Calculations on MgNi2Al (P4/mmm) with DFT (PBEsol) yield a density of states within about 0.2 eV of the Fermi level of 0.512 states/eV per atom, a mean Fermi velocity of 4.858 10⁵ m/s, a shear modulus (Hill average) of 53.33 GPa, a Young's modulus (Hill average) of 139.7 GPa, an elastic constant C11 of 165.5 GPa and an elastic constant C12 of 98.36 GPa.
With DFT (PBEsol), we obtain for L10 NiFe (+1% biaxial strain in the (110) plane) a density of states within about 0.2 eV of the Fermi level of 0.635 states/eV per atom, a mean Fermi velocity of 4.498 10⁵ m/s, a spin polarisation near the Fermi level of -31.36 %, a largest spin moment on one atom of 2.600 μB, an energy relative to the unstrained cell of 1.575 meV/atom and a mean in-plane stress, positive in tension of 2.229 GPa. Experimentally, unstrained Fe0.5Ni0.5 (alloy, Fm-3m) has an ordered moment of 2.6 μB (for Fe, neutron diffraction and magnetometry).
With DFT (PBEsol), we obtain for WZnAl2 (I-4m2, tetragonal) (at 15 GPa) a density of states within about 0.2 eV of the Fermi level of 0.126 states/eV per atom.
Calculations on CaCdGe (P4/nmm) (on the lattice of CaMgGe) with r2SCAN meta-GGA yield a density of states within about 0.2 eV of the Fermi level of 0.160 states/eV per atom.